Formula; Symmetry; Functional; Lattice constant a [Å]; b-axis lattice constant [Å]; Length of lattice vector c [Å]; Mass per unit volume [g/cm3]; Average nearest-neighbor distance [Å]; β (conventional cell) [deg]
La₂PdGe₂; C2/m; r²SCAN; 11.15; 4.426; 11.36; 7.096; 2.792; 117.8